DFT results

Task: estimate the rev-vdW-DF2 result for CH3O adsorbed on CO-precovered Rh(111) with 6.0 CO per nm² (slab cell with a surface area of 1.01 nm²).
Answer: shortest bond from adsorbate O to surface Rh 2.10 Å, C-H bond length within the adsorbate 1.10 Å and C-O bond length within the adsorbate 1.45 Å